Computed values

compound & symmetry & case & functional & remark & result \\
\hline
rhombohedral YCr₂AlO₆ & R3 & R3 site ordering, fraction of unlike pairs = 50% & PBEsol+DMFT & not the ground state & maximum dynamically screened moment of a d shell in the paramagnetic state 2.948 Bohr magnetons; instantaneous d-shell moment (maximum over sites) 3.084 Bohr magnetons \\
monoclinic NiTlSe & C2/m & at the lattice parameters of PtTlSe & PBEsol+DMFT & - & maximum dynamically screened moment of a d shell in the paramagnetic state 0.107 Bohr magnetons; instantaneous d-shell moment (maximum over sites) 0.996 Bohr magnetons; ratio of the quasiparticle effective mass to the band mass 1.324 \\
CoCu & P-3m1 & at 10 GPa & PBEsol+DMFT & - & maximum dynamically screened moment of a d shell in the paramagnetic state 0.661 Bohr magnetons; instantaneous d-shell moment (maximum over sites) 1.565 Bohr magnetons; ratio of the quasiparticle effective mass to the band mass 1.919 \\
trigonal HfVMo₂N₄ & P3m1 & - & PBEsol+DMFT & - & maximum dynamically screened moment of a d shell in the paramagnetic state 0.498 Bohr magnetons; instantaneous d-shell moment (maximum over sites) 1.793 Bohr magnetons; ratio of the quasiparticle effective mass to the band mass 1.449 \\
orthorhombic Co₅Ge₃ & Cmmm & - & PBEsol+DMFT & - & maximum dynamically screened moment of a d shell in the paramagnetic state 0.394 Bohr magnetons; instantaneous d-shell moment (maximum over sites) 1.437 Bohr magnetons; ratio of the quasiparticle effective mass to the band mass 1.608 \\
cubic Y₂Mo₂O₇ & Fd3̄m & +2% (001) biaxial strain, out-of-plane dimension fixed & PBEsol+DMFT & - & maximum dynamically screened moment of a d shell in the paramagnetic state 1.720 Bohr magnetons; instantaneous d-shell moment (maximum over sites) 2.168 Bohr magnetons; ratio of the quasiparticle effective mass to the band mass 4.651 \\
monoclinic PdTi₂Te₄ & C2/m & - & PBEsol+DMFT & - & maximum dynamically screened moment of a d shell in the paramagnetic state 0.269 Bohr magnetons; instantaneous d-shell moment (maximum over sites) 1.630 Bohr magnetons; ratio of the quasiparticle effective mass to the band mass 1.231 \\
Mn2C & Pnnm & - & PBEsol+DMFT & - & maximum dynamically screened moment of a d shell in the paramagnetic state 0.994 Bohr magnetons; instantaneous d-shell moment (maximum over sites) 2.189 Bohr magnetons; ratio of the quasiparticle effective mass to the band mass 2.237 \\
rhombohedral Ba₂Rh₂Zn & R3̄m & - & PBEsol+DMFT & - & maximum dynamically screened moment of a d shell in the paramagnetic state 0.083 Bohr magnetons; instantaneous d-shell moment (maximum over sites) 1.055 Bohr magnetons; ratio of the quasiparticle effective mass to the band mass 1.099 \\
orthorhombic PtPdGe₂ & Pmn2₁ & - & PBEsol+DMFT & - & maximum dynamically screened moment of a d shell in the paramagnetic state 0.000 Bohr magnetons; instantaneous d-shell moment (maximum over sites) 0.777 Bohr magnetons; ratio of the quasiparticle effective mass to the band mass 1.008 \\
rhombohedral LiFeHfSnO₆ & R3 & - & PBEsol+DMFT & not the ground state & maximum dynamically screened moment of a d shell in the paramagnetic state 4.716 Bohr magnetons; instantaneous d-shell moment (maximum over sites) 4.743 Bohr magnetons \\
B2 ruthenium monosilicide & - & - & PBEsol+DMFT & - & maximum dynamically screened moment of a d shell in the paramagnetic state 0.000 Bohr magnetons; instantaneous d-shell moment (maximum over sites) 1.399 Bohr magnetons; ratio of the quasiparticle effective mass to the band mass 1.052 \\